Calculated properties

formula & system & functional & remark & conduction band minimum below the vacuum level [eV] \\
\hline
AlIn4GaS6 & isolated sheet, cell parameters taken from AlIn4GaSe6 & HSE06@PBE & doubtful & 4.72 \\
MgSnS2 & sheet & PBE+rVV10L & doubtful & 4.59 \\
GaSe & isolated sheet, cell parameters taken from GaS & r2SCAN meta-GGA & - & 3.45 \\
InSbS3 & isolated sheet, cell parameters taken from BiSbS3 & HSE06 hybrid DFT & doubtful & 5.26 \\
Hg6Si2O7 & isolated sheet, uniaxial strain εxx = -2.4%, x ∥ shortest lattice vector & DFT-LDA & - & 2.85 \\
ordered MoS0.5Se1.5 & isolated sheet, uniaxial strain of +2% in the sheet plane, transverse to the shortest primitive vector & r2SCAN meta-GGA & doubtful & 3.87 \\
SnPbSSe & sheet, +1.5% biaxial strain in its plane & PW91 & doubtful & 3.42 \\
TiS2 & isolated sheet, cell parameters taken from TiSe2 & GGA-PBEsol & - & 5.88 \\